First-principles data

ordered HgBe<sub>2</sub>Se<sub>1.5</sub>Te<sub>1.5</sub> [P3m1, No. 156]
functional: PBEsol
Hill-averaged shear modulus G<sub>H</sub>: 25.97 GPa
Young's modulus (Voigt–Reuss–Hill average): 67.59 GPa
C<sub>11</sub>: 86.78 GPa
C<sub>12</sub>: 35.32 GPa
C<sub>13</sub>: 37.00 GPa
C<sub>33</sub>: 125.8 GPa